Calculated properties

| crystal | system | functional | remark | result |
|---|---|---|---|---|
| reaction TaCl5* + AlH3* → AlH3Cl* + TaCl4* on the Al-terminated Al3Ta(110) surface | - | rev-vdW-DF2 | this method missed its lab check | activation barrier from the separately adsorbed reactants 0.57 eV |
| sinoite (Si2N2O) | iron-for-silicon substitution, charge -1, spin 5/2, about C1 symmetry, nucleus: O with 1 Si at 1.58 Å and 1 Fe at 1.82 Å, 1.82 Å from the atom with the most spin | r2SCAN on HSE06 geometries | - | quadrupole coupling eQVzz/h of ¹⁷O -2.67 MHz; net spin on the atom (in its Voronoi cell) 0.192 electrons |